Within harmonic transition-state theory on r²SCAN+rVV10//rev-vdW-DF2, Si2Cl6* → SiCl2SiCl3* + Cl* on I-precovered, Si-terminated tetragonal MoSi2(112) (4.8 I/nm²) (surface cell area 1.24 nm²) (remark: the same calculation in rev-vdW-DF2 missed its lab check on clean surfaces' barriers; the barrier may be too high, as the path starts above the reactants' lowest state; the surface itself rearranges; the layer rearranges into a higher form than its reference, and a lower one may exist; may be too fast, as any rise to the separated fragments isn't counted) is found to have a log10 of the forward rate constant in s⁻¹ (200 °C) of -8.8, a log10 of the forward rate constant in s⁻¹ (300 °C) of -5.2, a log10 of the forward rate constant in s⁻¹ (400 °C) of -2.7 and a log10 of the reaction probability per collision from the gas (300 °C, if the layer doesn't block it) of -18.7.